DFT results

* CaCuGa2Ge [#107]: MACE-MPA-0 (machine-learned potential) G_VRH 29.68 GPa, E_Hill 76.29 GPa, C11 88.37 GPa, C12 30.44 GPa, C13 46.97 GPa, C33 121.3 GPa
* HgGa4Sb4S [#160]: DFT (r2SCAN) (remark: without LO-TO splitting) maximum zone-center phonon frequency (no LO-TO splitting) 337 1/cm
* CsTlCu2Br3Cl [#1], under biaxial strain of +1.2% in the (001) plane: DFT (PBEsol) lowest optical-branch frequency at the BZ center (negative for an imaginary mode) 18.92 1/cm, ε∞ (isotropic average) 3.789, long-wavelength refractive index n∞ averaged over polarisation directions 1.946
* Al3PSb2 [#156]: DFT (r2SCAN) average volume per atom 26 Å3/atom
* WNb5 [#12], cell parameters taken from WMo5: DFT (r2SCAN) mean nearest-neighbor separation 2.718 angstrom, average of the 8 shortest interatomic distances from the Nb site 2.733 angstrom
* Ge3S5Se [#8], under biaxial strain of +1% in the (001) plane: rVV10 (remark: without LO-TO splitting) maximum zone-center phonon frequency (no LO-TO splitting) 349 1/cm
* PtAuAg2 [#187]: DFT (PBEsol) average volume per atom 16 Å3/atom
* Ca3ZnO4 [#65], -1.6% uniaxial deformation along [001]: DFT (r2SCAN) a-axis lattice constant 6.566 angstrom, unit-cell edge length b 9.484 angstrom, c-axis length 3.251 angstrom, density 4.095 g/cm3, mean nearest-neighbor separation 2.281 angstrom, shortest Zn–X distance (X in the first shell) 2.223 angstrom